Computed values

| Formula | Symmetry | System | Functional | Mean NN distance [Å] | Slab thickness between the outermost nuclei [Å] | Minimum nearest-neighbour distance [Å] |
|---|---|---|---|---|---|---|
| orthorhombic N₂VW (100) | Imm2 | t_film = 8.5 Å | GGA-PBE | 2.062 | 6.893 | 1.977 |
| tetragonal lanthanum dicarbide (110) | - | t_film = 11.0 Å | r²SCAN | 1.741 | 8.459 | 1.284 |
| wurtzite mercury sulfide (11-20) | - | t_film = 6.2 Å | GGA-PBEsol | 2.344 | 4.411 | 2.340 |
| rhombohedral GaInPSb (11-20) | R3m | t_film = 8.6 Å | GGA-PBE | 2.533 | 7.739 | 2.398 |
| hexagonal BaTl₂ (10-10) | P6₃/mmc | t_film = 13.6 Å | GGA-PBEsol | 3.268 | 12.39 | 3.115 |
| B20 manganese monosilicide (001) | - | t_film = 4.5 Å | GGA-PBEsol | 2.339 | 2.985 | 2.306 |
| trigonal AlAsInSb (11-20) | P3m1 | t_film = 19.7 Å | GGA-PBE | 2.575 | 18.07 | 2.427 |
| orthorhombic AuGa (100) | Pnma | t_film = 9.3 Å | GGA-PBE | 2.627 | 8.156 | 2.604 |